Q: What does rev-vdW-DF2 give for TiMo3Se2Te6 (P3m1)?
A: The DOS within ~0.4 eV of E_F is 0.328 states/eV per atom.

Task: estimate the DFT (LDA) result for RbGeVCl6 (P312).
Answer: maximum spin magnetic moment on a single atom 2.009 μ_B

Q: What does DFT (r2SCAN) give for a neutral vanadium-on-Mo antisite defect (site 2 of 3) in Mo5V3N8 (P-3m1) (32-site supercell)?
A: The DOS within ~0.4 eV of E_F is 0.479 states/eV per atom.

Task: estimate the vdW-DF-cx result for a Hg-on-In substitution (Hg_In) in ordered In0.8Al0.2As (I-4) (substitution level 1/16) (remark: doubtful: it includes the strain energy of another functional's geometry).
Answer: substitutional energy 1.0 eV

Task: estimate the r2SCAN+SOC result for LuFrS2 (P63/mmc).
Answer: reciprocal of the direction-averaged inverse hole effective mass 0.599 m_0

Task: estimate the hybrid DFT (HSE06) result for a (010)-oriented surface of ordered Ga0.6Al0.4As0.8Sb0.2 (Cm) (8.2 Å thick).
Answer: surface energy 0.7 J/m2

Task: estimate the PET-MAD-S 1.6 (machine-learned potential) result for La5PSe4 (I4/mmm).
Answer: enthalpy of formation -2.2 eV atom⁻¹

Q: What does GAM give for a neutral Cu-on-Te antisite in a sheet of Cu2TeCl6 (36-atom cell)?
A: The work function is 6.3 eV.

Task: estimate the HSEsol result for a (001)-oriented surface of GaHg2CsTe4 (I222) (9.4 Å thick).
Answer: calculated band gap 2.4 eV

Q: What does vdW-DF2 give for a (110)-oriented surface of ordered In0.5GaAl0.5O3 (C2/c) (13.0 Å thick)?
A: The valence band maximum below the vacuum level is 7.1 eV.

Q: What does DFT (LDA) give for a (100)-oriented surface of Zn2Ag2La (I4/mmm) (4.3 Å thick)?
A: The calculated band gap is 0.0 eV.

Q: What does DFT (r2SCAN) give for WTiO5 (Cm)?
A: The reciprocal of the direction-averaged inverse hole effective mass is 2.280 m_0.

Task: estimate the DFT (r2SCAN) result for Pt4Co3NiGa4 (P-1).
Answer: enthalpy of formation -0.4 eV atom⁻¹

Q: What does r2SCAN+D3(BJ)-ATM give for the (11-20) surface of Rb2YScS4 (P-3m1) (7.8 Å film)?
A: The valence band maximum below the vacuum level is 4.7 eV.

Task: estimate the r2SCAN+D3(BJ) result for an O-on-S substitution (O_S) in 1T-tantalum disulfide (P-3m1) (12.5% O doping).
Answer: DOS within ~0.4 eV of E_F 0.449 states/eV per atom

Task: estimate the hybrid DFT (HSE06) result for SnGe (P-1).
Answer: DOS within ~0.4 eV of E_F 0.034 states/eV per atom

Task: estimate the DFT (r2SCAN) result for a (110)-oriented surface of GaCoFeSi (F-43m) (3.9 Å thick) (remark: doubtful: the cells may be in different spin or electronic states, so their differences needn't come from the stated change).
Answer: DOS within ~0.2 eV of E_F 0.649 states/eV per atom

Task: estimate the r2SCAN50 result for Al5In2As4Sb3 (Cm).
Answer: calculated maximum bandgap in the neighbourhood of the Fermi energy 2.460 eV and calculated E_LUMO − E_HOMO 2.460 eV

Task: estimate the hybrid DFT (HSE06) result for Nb substituting for Ti in Ti2Pd2GaSb (I-42d) (25% Nb).
Answer: calculated maximum bandgap in the neighbourhood of the Fermi energy 0.744 eV and calculated E_LUMO − E_HOMO 0.000 eV

Task: estimate the DFT (PBEsol) result for a (001)-oriented surface of Cu4CaP2 (P42/mnm) (3.7 Å thick).
Answer: valence band maximum below the vacuum level 4.1 eV

Task: estimate the DFT (r2SCAN) result for a Zn-on-Ni substitution (Zn_Ni) (4-fold site) in Ni3PtSr2Ge4 (C222) (substitution level 1/9).
Answer: substitutional energy 0.1 eV

Q: What does DFT (PBEsol) give for ordered BeZn0.5Hg0.5S2 (Pm)?
A: The static dielectric constant ε_0 is 11.

Task: estimate the r2SCAN+D3(BJ) result for a neutral As-on-Pd antisite defect (As_Pd) (12-fold site) in InPd7Sb2As2 (C2/m) (48-atom supercell, elemental reference states) (remark: doubtful: it includes the strain energy of another functional's geometry).
Answer: formation energy E_f 1.5 eV

Task: estimate the B1WC result for neutral interstitial S (S_i) in AgPd3S4 (P42/m) (32-site supercell) (remark: doubtful).
Answer: calculated maximum bandgap in the neighbourhood of the Fermi energy 0.273 eV and calculated E_LUMO − E_HOMO 0.000 eV

Task: estimate the DFT (r2SCAN) result for a neutral Cu-on-Zr antisite defect (Cu_Zr) (site 2 of 2) in GaCuZr (Imm2) (24-site supercell).
Answer: average outward displacement of the defect's nearest neighbors -0.015 Å and largest atomic shift in the host crystal 0.086 Å

Task: estimate the DFT (PBEsol) result for Au substituting for Cu in ScCoCuSn (F-43m) (1 in 8).
Answer: DOS within ~0.4 eV of E_F 0.706 states/eV per atom

Task: estimate the optPBE-vdW result for a (110)-oriented surface of BaO6Br2 (C2/c) (12.3 Å thick) (remark: doubtful: it includes the strain energy of another functional's geometry).
Answer: surface energy 0.4 J/m2

Q: What does PET-OMat-S (machine-learned potential) give for a Ti-on-Sc substitution (Ti_Sc) in a sheet of ScPS4 (scandium thiophosphate) (substitution level 1/6)?
A: The substitutional energy is 1.6 eV.

Q: What does rVV10 give for a neutral S monovacancy (V_S) (6-fold site) in Bi3TeS2 (P-3m1) (48-atom supercell, elemental reference states)?
A: The formation energy E_f is 2.2 eV.

Q: What does DFT (r2SCAN) give for a (11-20)-oriented surface of NiPtBa2 (R3m) (4.3 Å thick) (remark: doubtful: it includes the strain energy of another functional's geometry)?
A: The surface energy is 0.7 J/m2.

Q: What does DFT (LDA) give for a Hf-on-Zr substitution (Hf_Zr) (site 1 of 2) in Zr3N2 (C2/m) (substitution level 1/21) (remark: doubtful: it includes the strain energy of another functional's geometry)?
A: The substitutional energy is 0.1 eV.

Task: estimate the DFT (r2SCAN) result for Ta2ZnN4 (Fd-3m).
Answer: length of lattice vector a 8.728 Å